Calculated properties

Within optB88-vdW//rev-vdW-DF2, the splitting of CHOH* into CH* and OH* on the tetragonal WSi<sub>2</sub>(112) surface with silicon as the outermost layer (remark: not checked against measurements; the surface itself rearranges) is found to have a reaction energy (each species adsorbed separately) of -1.98 eV. Within rev-vdW-DF2, one Sc atom on free-standing pristine monolayer 1H-NbS2 (remark: the same calculation in r2SCAN+rVV10 missed its lab check) is found to have a binding energy (at its deepest site, against the free atom, positive if bound) of 6.89 eV, an energy relative to the free atom (at the transition state for passing through) of -3.12 eV, an energy relative to bulk Sc (at its deepest site) of -2.77 eV and an energy relative to bulk Sc (at the transition state for passing through) of 1.00 eV. SiMe3(NMe2) adsorbed on bare Si(100), with buckled dimers (p(2×2)) (0.85 intact molecules per nm²) was studied in r2SCAN+rVV10 (remark: this method missed its lab check), where its adsorption energy (negative if bound) equals -1.70 eV. Bis(tert-butylimido)bis(dimethylamido)molybdenum adsorbed on a full inhibitor layer of trimethoxy(propyl)silane (bound by Si(nPr)(OMe)3 + H* → SiC5H13O2* + CH4O; 2.8 per nm²), less one molecule per cell, on non-crystalline SiO<sub>2</sub> with 4.1 surface OH groups per square nanometer (at a gas pressure of 10 Pa, in a 1.45 nm² simulation cell) was studied in transition-state theory on r2SCAN+rVV10 (remark: not checked against measurements; one patch of a glass that a learned potential made; the slab has a lower form; with estimated vibrations), where its log10 of the equilibrium fractional coverage by the intact molecule, ignoring reactions (250 °C) equals -7.3. Within HSE06 (relaxed in HSE06), substitutional Cl on the O site in amorphous In-Zn-O (In:Zn = 1:2) (remark: a learned potential made the glass; not checked against measurements; some of its traps are shallow in r2SCAN, and may ionise in a larger cell) is found to have a standard deviation over sites of the transition level (+1/-1) of 0.48 eV. Within r2SCAN + Kubo-Greenwood on PBEsol geometries, Al<sub>3</sub>Li with an amorphous structure (rapidly cooled from the melt, vibrations excluded) (remark: this method missed its lab check on glasses; a learned potential made the glass) is found to have a residual resistivity of 49.3 μΩ cm. Within LAK on r2SCAN geometries, an O atom (bonded to 4 In; 3.50 Å from the defect) at interstitial H (charge -1; as a hydroxyl; nearest metals Zn at 2.4 Å, Ga at 2.5 Å, In at 2.7 Å, In at 2.7 Å and In at 2.7 Å) in amorphous In-Ga-Zn oxide (In:Ga:Zn = 2:1:3) (remark: such values missed their lab check; a learned potential made the glass; metals trap two of the electrons, and in HSE06 such forms are almost never as stable as charge +1; includes a lasting rearrangement of the glass) is found to have a quadrupole coupling C_Q of ¹⁷O of 2.49 MHz. Within r2SCAN+rVV10, a slab model of the monoclinic ZrO<sub>2</sub> (111) surface (P21/c, free-standing, 10 cation layers) (clean slab) (remark: this method missed its lab check) is found to have a change from the bulk in the spacing between cation layers 1 and 2 (counted from the surface, mean of both faces) of -0.2 %, a change from the bulk in the spacing between cation layers 2 and 3 (counted from the surface, mean of both faces) of 0.2 %, a change from the bulk in the spacing between cation layers 3 and 4 (counted from the surface, mean of both faces) of 0.2 %, a change from the bulk in the spacing between cation layers 4 and 5 (counted from the surface, mean of both faces) of 0.1 % and a change from the bulk in the spacing between cation layers 5 and 6 (counted from the surface, mean of both faces) of 0.1 %. An ordered monolayer of the thiol C8H18S (R-SH → RS* + H*, R = octyl, H* on a surface anion) on bare rutile TiO2(110) was studied in BEEF-vdW on rev-vdW-DF2 geometries (remark: this kind of calculation missed its lab check; sensitive to the slab's thickness; at one density or more, not every molecule is bonded to the surface; at one density or more, protons moved, so the layer isn't quite the equation's product), where its packing density with the lowest energy per molecule (out of 2.61, 3.49 and 5.23) equals 2.61 molecules/nm². Within harmonic transition-state theory on optB88-vdW//rev-vdW-DF2, the reaction AlH(iPr-amd)* → Al(iPr-amd)* + H* on Co(0001) (iPr-amd: N,N'-diisopropylacetamidinate) (remark: the same calculation in rev-vdW-DF2 missed its lab check on barriers) is found to have a log10 of the forward rate constant in s⁻¹ (200 °C) of 10.6, a log10 of the forward rate constant in s⁻¹ (300 °C) of 11.0, a log10 of the forward rate constant in s⁻¹ (400 °C) of 11.3 and a log10 of the backward rate constant in s⁻¹ (300 °C, per site at unit coverages) of -2.3. the P-4m2 phase of Si<sub>3</sub>Ge in which boron substitutes for 4.17% of the silicon atoms (1.5×10²¹ dopants per cm³) (ordered alloy, periodic array of neutral dopants, site beside 4 Si, at the undoped r2SCAN lattice, site symmetry -42m, no spin-orbit coupling) was studied in r2SCAN meta-GGA (remark: not checked against measurements; another form is close in energy, and other methods may prefer it), where its dopant scattering potential for holes (rms matrix element times cell volume, between states 0.81 Å⁻¹ apart and 0.34 eV from the band edge) equals 4 eV Å³. gaseous GaMe2(OSiMe3) (name: dimethyl(trimethylsiloxo)gallium) was studied in ωB97M-V without VV10//ωB97X-D3(BJ) (remark: not checked against measurements), where its mean static electronic polarizability equals 17.6 Å³. Within HISS, an O vacancy with added 2 H near the interface of HfO2/SiO2 on Si0.75Ge0.25(001) strained to Si (0.1 Å into the amorphous SiO2 from interface 1, the upper (001) face of Si0.75Ge0.25 against SiO2) (remark: one site in one model; one charge is only metastable; the passivant doesn't stay bonded at the defect; the same calculation in HSE06 missed its lab check) is found to have a transition level above valence band of Si0.75Ge0.25 (+1/0) of -2.35 eV. Within HSE06+rVV10 on r2SCAN+rVV10 geometries, a single W adatom on free-standing pristine monolayer h-BN under 6% biaxial tensile strain (adsorption geometry, 72-atom sheet under periodic boundary conditions) is found to have a highest filled level relative to the vacuum (on the atom's side) of -4.34 eV and a lowest empty level relative to the vacuum (on the atom's side) of -2.37 eV. Within dielectric-dependent range-separated hybrid r2SCAN, Cr_W+V_Se defect complex in free-standing 2H-WSe<sub>2</sub> single layer (remark: such values missed their lab check) is found to have a transition level above valence band (+1/0) of 0.25 eV, a transition level below conduction band (+1/0) of 2.33 eV, a transition level relative to the vacuum level (+1/0) of -5.52 eV, a transition level above valence band (0/-1) of 1.22 eV, a transition level below conduction band (0/-1) of 1.35 eV and a transition level relative to the vacuum level (0/-1) of -4.54 eV. The band of the bend of H bonded to Ge and Si (the higher in wavenumber of 2 such; one mode per cell) at the reacting site after the step SiH3* → SiH* + H2(g) (at two bonded surface atoms (Ge-SiH3 and Ge-H)) on (110)-oriented germanium with hydrogen surface termination outside the reaction site (supercell cross-section 1.4 nm²) was studied in DFT (PBEsol) (remark: not checked against measurements; the product may have lower forms), where its infrared intensity (per cell, field normal to the surface) equals 0.1 km/mol. Within r2SCAN+rVV10, Sc-doped wurtzite GaN with Sc on 41.7% of cation sites (fully relaxed, single Ga<sub>28</sub>Sc<sub>20</sub>N<sub>48</sub> SQS) is found to have a mean Bader charge of Ga of 1.64 e, a mean Bader charge of Sc of 1.89 e and a mean Bader charge of N of -1.74 e. Within RPBE//rev-vdW-DF2, dissociation of adsorbed AlH<sub>2</sub>I into AlHI* and H* on Al-terminated Al<sub>3</sub>Ti(110) (remark: this method puts whole depositions too far uphill) is found to have a reaction energy (each species adsorbed separately) of 0.09 eV. Within r2SCAN+rVV10 on rescaled rev-vdW-DF2 geometries, In_Mo in Mo(110) (site depth 2.1 Å) (remark: the same calculation in rev-vdW-DF2 missed its lab check on pure metals) is found to have a substitution energy (In taken from gaseous InH3 minus 3/2 H2, Mo returned to solid Mo) of -0.98 eV and a segregation energy (from the like site 4.4 Å deep, negative if this site is favored) of 0.21 eV. Within HSE06 on r2SCAN+rVV10 geometries, aluminum-doped tetragonal Hf<sub>0.5</sub>Zr<sub>0.5</sub>O<sub>2</sub> (space group P42/nmc) with Al on 12.5% of its cation sites and compensating vacancies on 3.12% of its O sites (polar-phase (001) in-plane lattice, ε<sub>∥</sub> = 0%, this phase in its lowest-energy epitaxial orientation, single quasirandom Hf<sub>14</sub>Zr<sub>14</sub>Al<sub>4</sub>O<sub>62</sub> supercell) (remark: not checked against measurements; the tetragonal cell is distorted, and is tetragonal only on average) is found to have a calculated band gap (counting any defect levels) of 5.46 eV. A Zn atom (bonded to 3 O and 1 H; to 4 O without the defect; 1.66 Å from the defect) at interstitial H (charge -1; as H on metal; nearest metals Zn at 1.6 Å, Zn at 1.7 Å, Zn at 2.7 Å, Zn at 2.7 Å and Zn at 2.8 Å) in amorphous In-Zn-O with In:Zn = 1:5 was studied in HSE06 on r2SCAN geometries (remark: such values missed their lab check; a learned potential made the glass; usually not the lowest form at this charge), where its quadrupole coupling C_Q of ⁶⁷Zn equals 20.6 MHz. gaseous GeHBr2 (name: dibromogermyl radical) was studied in binary-encounter-Bethe (BEB) theory on Hartree-Fock orbitals with an ωB97M-V threshold (remark: not checked against measurements), where its total electron-impact ionization cross section at 10 eV equals 0.131 Å², its total electron-impact ionization cross section at 12 eV equals 0.546 Å², its total electron-impact ionization cross section at 15 eV equals 2.46 Å², its total electron-impact ionization cross section at 20 eV equals 5.53 Å², its total electron-impact ionization cross section at 30 eV equals 9.14 Å² and its total electron-impact ionization cross section at 50 eV equals 11.4 Å². Ge–Si bond cleavage in Ge(OH)<sub>2</sub>F-SiH<sub>3</sub> (a cluster model of SiGe) by HF<sub>2</sub>⁻ in aqueous solution (associative attack at 1 molar etchant, with 3 more water molecules included explicitly) was studied in ωB97M-V/SMD//B3LYP-D4 (remark: this method missed its lab check), where its Gibbs energy of the third intermediate relative to the separated reactants (with the bond broken and a new group on the center, 25 °C) equals 136.2 kJ/mol, its Gibbs energy of the fourth transition state relative to the separated reactants (2 H transfers, 25 °C) equals 139.3 kJ/mol and its Gibbs energy of the product complex relative to the separated reactants (25 °C) equals -31.4 kJ/mol. The reaction Si-O + HBr → Si-Br + H-O of one molecule with one Si-O bond in PSG with a 1:8 P:Si atomic ratio (modeled as Si<sub>32</sub>P<sub>4</sub>O<sub>74</sub>) (at a typical Si–O–Si linkage of 148°, breaking bond 1.62 Å, target Si bonded to 4 O, leaving O to 2 Si) was studied in r2SCAN+rVV10 (remark: this method missed its lab check on reaction energies; the glass is a bond-switching model), where its free energy of reaction (each gas at 1 bar, 25 °C) equals 1.81 eV, its free energy of reaction (each gas at 1 bar, 400 °C) equals 2.39 eV and its free energy of reaction (each gas at 1 bar, 900 °C) equals 3.13 eV.